Simulation summary

| Compound | Symmetry | System | Method | Remark | a_iso(¹¹⁹Sn) [MHz] | Axial component b of the tin-119 hyperfine tensor (A∥ = A_iso + 2b) [MHz] |
|---|---|---|---|---|---|---|
| rutile SnO2 | P42/mnm | Ni on Sn's site, charge +1, spin 1/2, about C2v symmetry, nucleus: Sn with 6 O at 2.02 to 2.30 Å, 2.3 Å from the atom with the most spin, mean of 2 alike | r²SCAN on HSE06 geometries | the isotropic part lacks core polarization | 85.2 | 4.66 |
| gallium arsenide | - | O_As-Sn_Ga pair, charge +1, spin 1/2, about C3v symmetry, nucleus: Sn with 3 As at 2.61 Å and 1 O at 2.97 Å, part of the defect and with the most spin | PBEsol on HSE06 geometries | this charge is never the stable one; the isotropic part lacks core polarization | -3699 | -249 |
| hexagonal lanthanum oxide | - | Sn_La, charge -2, spin 1/2, about C1 symmetry, nucleus: Sn with 3 O at 2.27 to 2.31 Å, part of the defect and with the most spin | HSE | this charge is never the stable one; the isotropic part lacks core polarization | 864 | -407 |
| wurtzite GaN | P63mc | Mn on Ga's site next to Sn on Ga's site, charge 0, spin 5/2, about C1 symmetry, nucleus: Sn with 4 N at 2.00 to 2.05 Å, part of the defect, 3.24 Å from the atom with the most spin | PBEsol on HSE06 geometries | the isotropic part lacks core polarization | -39.8 | -1.28 |